PET-OMAD-S+D3(BJ) (machine-learned potential) predicts that Mg2LaZnAs3 (P63/mmc) has a C44 of 19.53 GPa, a ν_H of 0.323, a v_L (polycrystal) of 4.375 km s⁻¹, a v_t (polycrystal) of 2.238 km s⁻¹ and an elastic Debye temperature θ_D of 261.1 K. r²SCAN gives TaCo (R-3m) a calculated density of 13.34 g/cm3, a mean distance to the closest neighbouring atom of 2.655 Å, a lattice parameter a of 2.888 Å, a unit-cell parameter c of 12.40 Å and a shortest interatomic distance involving Co of 2.655 Å.